Crystal & Space group & Method & Result \\
\hline
YInGa2O6 & R3 & MACE-MPA-0 (machine-learned potential) & shear modulus (VRH average) 64.07 GPa; Hill-averaged Young's modulus 169.9 GPa; elastic modulus C$_{11}$ 274.2 GPa; elastic modulus C$_{12}$ 142.2 GPa; elastic modulus C$_{13}$ 106.4 GPa; elastic modulus C$_{33}$ 224.2 GPa \\
PbSi$_{5}$N$_{8}$ & F-43m & PET-OMAD-S (machine-learned potential) & shear modulus (VRH average) 172.1 GPa; Hill-averaged Young's modulus 427.2 GPa; elastic modulus C$_{11}$ 410.2 GPa; elastic modulus C$_{12}$ 207.1 GPa; elastic modulus C$_{44}$ 245.1 GPa \\